KHS (potassium bisulfide) [Cmcm]
functional: DFT (PBEsol)
atomic volume: 22 Å^3/atom

Rh (metallic rhodium) [R-3m], (0001) surface, thickness t = 4.4 Å
functional: PET-MAD-S 1.6 (machine-learned potential)
E_surf: 2.4 J m-2

AuGaTe2 (gold gallium telluride) [Ibam], 2D sheet, 2 layers thick
functional: r2SCAN+D3(BJ)
theoretical E_gap: 0.8 eV

TiRuRhZn intermetallic, (110)-cut slab, approximately 9 Å thick, with Co on the outermost Rh sites
functional: hybrid DFT (HSE06)
vacuum work function: 4.5 eV

AlAs4BGa2 [Cm], neutral vacant arsenic site (VAs) (site 4 of 4), periodic cell with 48 atoms
functional: DFT (r2SCAN)
remark: doubtful: the result may have an error that comes from the set-up or the analysis
mean outward NN displacement Δr around the defect: 0.504 Å

AsS2Y3(11-20) [P-3m1], thickness t = 3.9 Å
functional: DFT (r2SCAN)
⟨dNN⟩: 2.631 Å
separation of the film's two opposite outermost atomic planes: 2.511 Å
minimum interatomic distance: 2.594 Å

CdCl3FRb2(010) [Immm], thickness t = 12.9 Å
functional: DFT (r2SCAN)
E_surf: 0.2 J m-2

Cd2Hg3Se2Te3 [Cm], neutral vacant tellurium site (VTe) (next to 4 Cd), supercell size: 30 atoms, reference: pure elements
functional: rSCAN
remark: doubtful: it includes the strain energy of another functional's geometry
E_form: 2.7 eV